When chromium at the Σ13 (510)[001] symmetric tilt boundary of body-centered cubic Mo (most stable site, one solute atom per 0.76 nm²) is calculated with r2SCAN, the shortest Cr-Mo distance from the solute is 2.46 Å, the Bader charge of the Cr solute is 0.15 e, the Hirshfeld magnetic moment of the Cr solute is 0.07 μB and the Voronoi volume of the Cr solute is 14.9 Å³.